Calculated properties

Formula  Symmetry  System  Theory  Result
Ti4Ta3VC8  C2/m  -  r2SCAN meta-GGA  lattice constant a 10.70 Å; lattice constant b 6.180 Å; lattice constant c 5.348 Å; density 8.777 g/cm³; mean distance to the nearest neighbour 2.168 Å; β of the conventional cell 109.5 °
GeSnSi4N8  P1  -1.2% uniaxial strain parallel to [100]  DFT (PBEsol)  lattice constant a 5.705 Å; lattice constant b 5.806 Å; lattice constant c 5.816 Å; density 4.632 g/cm³; mean distance to the nearest neighbour 1.758 Å; shortest distance from Si to its first shell of neighbours 1.697 Å
Cu4GaVO8  I-4m2  -  DFT (PBEsol)  lattice constant a 5.554 Å; density 5.467 g/cm³; mean distance to the nearest neighbour 1.831 Å
GePb3C3Sn  Pm  biaxial ε_∥ = -1%, (100) plane  DFT (PBEsol)  lattice constant a 6.839 Å; lattice constant b 3.731 Å; lattice constant c 6.775 Å; density 8.626 g/cm³; mean distance to the nearest neighbour 2.297 Å; shortest distance from Pb to its first shell of neighbours 2.255 Å